First-principles data

Q: What does optB88-vdW//r2SCAN+rVV10 give for the reaction [C4H9S]* + TiI4 → I* + [C4H9S]TiI3 at a full inhibitor layer of butanethiol (bound by BuSH → C4H9S* + ½ H2; 5.7 per nm²) on clean Ru(0001) (1.57 nm² cell) (remark: not checked against measurements; a higher saddle may lie on the way; an inhibitor lifts off the surface, over an unknown barrier; includes a rearrangement of the surface; the top may be a constrained point on the way into the layer)?
A: The transition-state energy relative to the separated reactants is 1.87 eV.

Task: estimate the rev-vdW-DF2//r2SCAN+rVV10 result for the reaction RuO4 → RuO3* + O* on (2×1) oxygen-covered W(110) surface (½ ML in threefold sites) (1.13 nm² cell) (remark: r2SCAN+rVV10 missed its lab check on barriers; a higher saddle may lie on the way; a lower path may exist; other bonds change too).
Answer: transition-state energy relative to the separated reactants -6.21 eV

Q: What does rev-vdW-DF2//r2SCAN+rVV10 give for the reaction [C4H9S]* + Ru(dmpd)2 → dmpd* + [C4H9S]Ru(dmpd) (Ru(dmpd)2 = bis(2,4-dimethylpentadienyl)ruthenium) at a full inhibitor layer of butanethiol (bound by BuSH → C4H9S* + ½ H2; 6.1 per nm²) on bare Cu(111) (1.48 nm² cell) (remark: not checked against measurements; a surface atom is drawn up, over an unknown barrier; an inhibitor lifts off the surface, over an unknown barrier; from a constrained structure, not a true saddle; includes a rearrangement of the surface)?
A: The transition-state energy relative to the separated reactants is 3.18 eV and the reaction barrier from the adsorbed state is 3.56 eV.

Task: estimate the r2SCAN+rVV10 result for the reaction O-[C2H6ClSi]* + Hf(NMe2)4 → O-Hf(NMe2)3* + [C2H6ClSi]NMe2 (Hf(NMe2)4 = tetrakis(dimethylamido)hafnium) at a full inhibitor layer of dichlorodimethylsilane (bound by SiMe2Cl2 + H* → SiC2H6Cl* + HCl; 3.3 per nm²), less one molecule per cell, on amorphous HfO₂ surface bearing 6.7 OH groups per nm² (1.19 nm² cell) (remark: not checked against measurements; an unconfirmed saddle; one patch of a glass that a learned potential made).
Answer: transition-state energy relative to the separated reactants 0.96 eV and reaction barrier from the adsorbed state 1.72 eV

Q: What does r2SCAN+rVV10 give for the reaction O-H* + Ru(EtCp)(NC4H4) → O-Ru(EtCp)* + pyrrole (Ru(EtCp)(NC4H4) = (ethylcyclopentadienyl)(pyrrolyl)ruthenium) at a full inhibitor layer of (dimethylamino)trimethylsilane (bound by SiMe3(NMe2) + H* → SiC3H9* + C2H7N; 2.8 per nm²) on amorphous SiO₂ surface bearing 4.1 OH groups per nm² (1.45 nm² cell) (remark: not checked against measurements; one patch of a glass that a learned potential made; the slab has a lower form)?
A: The transition-state energy relative to the separated reactants is 0.10 eV, the reaction barrier from the adsorbed state is 0.71 eV, the shift of the transition-state energy by the inhibitor, inhibited less uninhibited surface, each at its best site is 0.55 eV and the overall energy change of reaction from isolated reactants to isolated products is 1.10 eV.

Q: What does optB88-vdW//r2SCAN+rVV10 give for the reaction Mo(CO)6 → Mo(CO)5* + CO* at a full inhibitor layer of ethanol (bound by EtOH → C2H5O* + ½ H2; 6.7 per nm²) on clean (100) surface of TiN (1.78 nm² cell) (remark: not checked against measurements; from a constrained structure, not a true saddle)?
A: The transition-state energy relative to the separated reactants is 1.45 eV and the shift of the transition-state energy by the inhibitor, inhibited less uninhibited surface, each at its best site is 2.27 eV.

Task: estimate the rev-vdW-DF2//r2SCAN+rVV10 result for the reaction MoO2Cl2 → MoOCl2* + O* at a full inhibitor layer of aniline (bound by aniline → C6H6N* + ½ H2; 4.3 per nm²) on clean (110) surface of NiAl (0.92 nm² cell) (remark: not checked against measurements; from a constrained structure, not a true saddle; the inhibitors move aside, over an unknown barrier; the top may be a constrained point on the way into the layer).
Answer: transition-state energy relative to the separated reactants 1.02 eV and shift of the transition-state energy by the inhibitor, inhibited less uninhibited surface, each at its best site 2.66 eV

Task: estimate the optB88-vdW//r2SCAN+rVV10 result for the reaction O-[C10H23Si]* + MoO2Cl2 → O-MoOCl2(O[C10H23Si])* at a full inhibitor layer of (dimethylamino)dimethyl(octyl)silane (bound by SiMe2(nOct)(NMe2) + H* → SiC10H23* + C2H7N; 2.7 per nm²), less one molecule per cell, on amorphous Al₂O₃ surface bearing 7.2 OH groups per nm² (1.11 nm² cell) (remark: not checked against measurements; one patch of a glass that a learned potential made; the slab has a lower form).
Answer: transition-state energy relative to the separated reactants 0.37 eV, reaction barrier from the adsorbed state 1.04 eV and ΔE, separated reactants → adsorbed products -0.91 eV

Task: estimate the optB88-vdW//r2SCAN+rVV10 result for the reaction Mo(CO)6 → Mo(CO)5* + CO* at a full inhibitor layer of N,N-dimethylaniline (bound by PhNMe2 → C8H10N* + ½ H2; 2.0 per nm²) on bare Mo(110) (1.54 nm² cell) (remark: not checked against measurements; from a constrained structure, not a true saddle).
Answer: transition-state energy relative to the separated reactants -0.02 eV, reaction barrier from the adsorbed state 0.69 eV and shift of the transition-state energy by the inhibitor, inhibited less uninhibited surface, each at its best site 4.30 eV

Q: What does HSE06-D3(BJ)//r2SCAN+rVV10 give for the reaction Co(C5H5)* + H2 → CoH(C5H5)* + H* (with that H on an atom that held the fragment) on amorphous Si3N4 with 4.3 NH2 and 4.3 NH per nm², carrying the product of N-H* + CoCp2 → N-Co(C5H5)* + CpH (1.16 nm² cell) (remark: not checked against measurements; its edge-sharing tetrahedra may be unusually reactive; one patch of a glass that a learned potential made; the precursor's own reaction is doubtful; the reference surface relaxed to a lower form; the slab has a lower form)?
A: The transition-state energy relative to the separated reactants is 0.35 eV and the reaction energy before product desorption, relative to the separated reactants, with the surface annealed is -0.73 eV.